DFT results

MP2 (PySCF) predicts that the reaction between F(HO)2Si-OSiH3 and two molecules of HF has a barrier height of 0.060 eV and an energy of products relative to reactants of -0.078 eV.